crystal; space group; case; functional; remark; result
cubic Cu3AsS4; P-43m, no. 215; (111)-plane biaxial strain: +1%; PBEsol; without LO-TO splitting; highest phonon wavenumber at q = 0 (without LO–TO splitting) 325 cm⁻¹
orthorhombic BaAg2SiSe4; I222, no. 23; -; mTASK; -; calculated E_g (direct) 1.958 eV
Cd4PbS4Se; R3m; -; optB86b-vdW; -; directionally averaged hole effective mass (harmonic mean) 0.389 mₑ
tetragonal CaNi2As2; I4/mmm, no. 139; -; PBEsol+DMFT; -; "maximum long-time d-shell magnetic moment in the paramagnetic phase 0.059 μ_B; largest equal-time local magnetic moment of any d shell 0.959 μ_B; quasiparticle mass enhancement factor m*/m_b 1.257"
orthorhombic WRuPtNi; Pmmm, no. 47; -; HSE06; -; calculated band gap E_g 0.00 eV
monoclinic barium metavanadate; C2/m, no. 12; -; PBEsol+DMFT; -; calculated band gap E_g 3.46 eV
SrCaMn4P4; Cmmm; -; HSE06; doubtful; enthalpy of formation -0.72 eV atom⁻¹
CdZn2In2O6; R3m; -; Hartree-Fock; -; softest optical mode frequency at q = 0 (negative if unstable) 52.15 cm⁻¹